Computed values

| Compound | Method | Thermal ionisation energy of the first trapped electron [eV] | First-electron relaxation energy [eV] | E_B [eV] |
|---|---|---|---|---|
| threefold-coordinated oxygen vacancy adjacent to Zr and Al in polar HfO2 at Δμ(O) = −4.4 eV | r²SCAN (Freysoldt) | 1.71 | 1.04 | 1.22 |